r2SCAN predicts that ZnScCrS4 [Imma] has a mean on site force constant (Zn) of 97 N/m, a mean on site force constant (Sc) of 154 N/m, a mean on site force constant (Cr) of 169 N/m and a mean on site force constant (S) of 142 N/m.

r2SCAN predicts that π-Al9FeMg3Si5 has a mean on site force constant (Mg) of 55 N/m, a mean on site force constant (Fe) of 285 N/m, a mean on site force constant (Al) of 109 N/m and a mean on site force constant (Si) of 118 N/m.

r2SCAN+U predicts that Ti2MnSbO8 [Cmmm] has a mean on site force constant (Mn) of 324 N/m, a mean on site force constant (Ti) of 315 N/m, a mean on site force constant (Sb) of 535 N/m and a mean on site force constant (O) of 225 N/m.

r2SCAN+rVV10 predicts that TiRb2P2 [Ibam] has a mean on site force constant (Rb) of 28 N/m, a mean on site force constant (Ti) of 225 N/m and a mean on site force constant (P) of 114 N/m.

r2SCAN+U+rVV10 gives CoAgF6 [P-1] a mean on site force constant (Ag) of 437 N/m, a mean on site force constant (Co) of 351 N/m and a mean on site force constant (F) of 134 N/m.

r2SCAN gives Rh(SO4)F [P-1] a mean on site force constant (Rh) of 514 N/m, a mean on site force constant (S) of 1135 N/m, a mean on site force constant (O) of 376 N/m and a mean on site force constant (F) of 176 N/m.

r2SCAN+U gives Sn2CrBa3O9 [C2/m] a mean on site force constant (Ba) of 126 N/m, a mean on site force constant (Cr) of 296 N/m, a mean on site force constant (Sn) of 394 N/m and a mean on site force constant (O) of 161 N/m.

r2SCAN+U+rVV10 gives K3VBr6 [R-3c] a mean on site force constant (K) of 29 N/m, a mean on site force constant (V) of 151 N/m and a mean on site force constant (Br) of 55 N/m.